[PBEsol+DMFT] Ba6Ni5O15 (R32), neutral Ni vacancy (site 2 of 3), 26-atom cell: long-time d-shell moment in the paramagnet (maximum over sites) = 0.049 μB, largest instantaneous d-shell moment m_inst = 1.148 μB
[r2SCAN] AlRu3Ti2 (P4/mmm, No. 123): volume = 14.1 A^3/atom
[SCAN+rVV10] hexagonal lithium potassium sulfate, neutral point defect Vac_O (2-fold site), 42-site supercell, all Δμ = 0 relative to the elemental phases (remark: doubtful: it includes the strain energy of another functional's geometry): defect formation enthalpy ΔHf = 3.48 eV
[rev-vdW-DF2] Sn4TaTi (I4/mcm, No. 140), point defect Bi_Ta, 1 of 4 replaced: electronic DOS in a window of about ±0.4 eV centered on the Fermi energy = 0.698 states/eV per atom
[r2SCAN+D3(BJ)-ATM+SOC] Pd9Y2Zr (P4/mmm, No. 123), point defect In_Pd (site 4 of 4), 1 of 18 replaced (remark: doubtful: it includes the strain energy of another functional's geometry): energy of substitution = 0.43 eV
[SOGGA11] SnTi2Zn (P4/mmm, No. 123), point defect Al_Sn, 1 of 8 replaced: electronic DOS in a window of about ±0.4 eV centered on the Fermi energy = 0.884 states/eV per atom
[LDA] La3NiSn (P63/mmc, No. 194), (10-10)-oriented surface, film thickness 19.2 Å: electronic DOS in a window of about ±0.2 eV centered on the Fermi energy = 1.140 states/eV per atom
[HSE06] rock-salt tantalum carbide, point defect Ir_Ta, 1 of 16 replaced (remark: doubtful: it includes the strain energy of another functional's geometry): energy of substitution = 4.56 eV
[LDA] O5Si2Zn (Cmcm, No. 63), (001)-oriented surface, film thickness 4.9 Å: calculated minimum direct band gap = 2.606 eV
[DD-RSH-CAM] CuLa3S7Sn (P63, No. 173), point defect As_S (site 3 of 3), 1 of 28 replaced: calculated maximum bandgap in the neighbourhood of the Fermi energy = 1.492 eV, calculated gap between the highest occupied and lowest unoccupied levels = 1.298 eV, net spin magnetization integrated over the cell = 1 μB, maximum local spin moment = 0.291 μB
[TM] AgAuPt8 (P2/m, No. 10): volume = 15.4 A^3/atom
[PBEsol] CaGaSiSr (Amm2, No. 38) (remark: doubtful: it relaxed to a cell whose proportions differ from the given one's by over 8%): electronic DOS in a window of about ±0.4 eV centered on the Fermi energy = 0.433 states/eV per atom
[rev-vdW-DF2] CaRhBi2 (P4/nmm) (remark: doubtful: it includes the strain energy of another functional's geometry): formation energy from the elements = -0.32 eV per atom
[PBEsol+DMFT] H2MnPCO6 (C2/m), Ni substituting for Mn, 1 in 4: long-time d-shell moment in the paramagnet (maximum over sites) = 4.887 μB, largest instantaneous d-shell moment m_inst = 4.898 μB
[HISS+SOC] HgPb2S3 (C2/m, No. 12), (100)-oriented surface, film thickness 6.0 Å: E_vac − E_CBM = 4.64 eV
[r2SCAN] BiNi2SbSc2 (R3m, No. 160), point defect Co_Ni (next to 1 Bi, 3 Sb and 4 Sc), 1 of 8 replaced: a-axis lattice constant = 4.340 Å, cell length c = 21.38 Å, average bond length at the dopant site (8 nearest neighbors) = 2.629 Å, lattice volume change on a per-atom basis = -0.019 %
[optB86b-vdW] zinc-blende scandium nitride (F-43m, No. 216): vL (polycrystal) = 7.753 km s⁻¹, transverse elastic wave velocity in the polycrystal = 3.574 km s⁻¹, θD from elastic constants = 492.4 K; vs measured: ScN (Fm-3m): Debye temperature 721 K
[r2SCAN+rVV10] Ag2ZnGeTe4 (I-4), Ga substituting for Ge, 1 in 4: energy of substitution = -0.57 eV
[r2SCAN] Rh5Pt3 (P4/mmm), (110) surface, 9.6 Å film: surface formation energy = 2.42 J/m^2
[r2SCAN] Mg2Rh2Zn (P4/mbm, No. 127), (101)-oriented surface, film thickness 13.2 Å: surface formation energy = 1.67 J/m^2
[LDA] GeBi2Te4 (R-3m), Na substituting for Ge, 1 in 4 (remark: doubtful: it includes the strain energy of another functional's geometry): energy of substitution = -1.07 eV
[HSE06] B2CoMn (Pmc21, No. 26), (010)-oriented surface, film thickness 4.0 Å: ionization potential (IP) = 4.63 eV
[PBEsol+DMFT] CoFe2Mn2NiPd2 (Fmmm, No. 69): long-time d-shell moment in the paramagnet (maximum over sites) = 3.552 μB, largest instantaneous d-shell moment m_inst = 3.711 μB
[HSE06] NaPSe3 (C2/m, No. 12), (010)-oriented surface, film thickness 15.3 Å: E_vac − E_CBM = 2.95 eV
[HSE06] CuHfPt6 (P4/mmm, No. 123), neutral point defect Vac_Cu, 32-site supercell, all Δμ = 0 relative to the elemental phases (remark: doubtful: it includes the strain energy of another functional's geometry): defect formation enthalpy ΔHf = 1.39 eV
[HSE06] CoRhRu (P3m1, No. 156), point defect Zn_Rh, 1 of 9 replaced (remark: doubtful: the cells may be in different spin or electronic states, so their differences needn't come from the stated change): electronic DOS in a window of about ±0.4 eV centered on the Fermi energy = 0.637 states/eV per atom, spin polarization around the Fermi energy = -6.13 %, net spin magnetization integrated over the cell = 34.79 μB
[PBEsol] Pd2TiZn3 (P4mm, No. 99), point defect Al_Zn (next to 5 Pd, 1 Ti and 8 Zn), 1 of 12 replaced: a-axis lattice constant = 3.174 Å, cell length c = 8.516 Å, average bond length at the dopant site (14 nearest neighbors) = 2.831 Å, lattice volume change on a per-atom basis = 0.385 %
[PBEsol] SrMgAg2In2 (P-3m1): electronic DOS in a window of about ±0.2 eV centered on the Fermi energy = 0.428 states/eV per atom
[HSE06] In2PSb (P1, No. 1), neutral point defect Vac_Sb (site 1 of 2), 36-site supercell, all Δμ = 0 relative to the elemental phases (remark: doubtful: it includes the strain energy of another functional's geometry): defect formation enthalpy ΔHf = 2.90 eV
[PBEsol] TiZn6 (R-3m, No. 166), (0001)-oriented surface, film thickness 13.8 Å: electronic DOS in a window of about ±0.2 eV centered on the Fermi energy = 0.495 states/eV per atom
[r2SCAN+D3(BJ)] W3Mo2S7Se3 (Cm): average interlayer spacing = 6.307 Å
[r2SCAN] Ga4ScTa2 (I4/mmm, No. 139), (101)-oriented surface, film thickness 12.6 Å: mean NN distance = 2.682 Å, z_max − z_min of the slab's atomic positions = 10.97 Å, shortest interatomic distance = 2.618 Å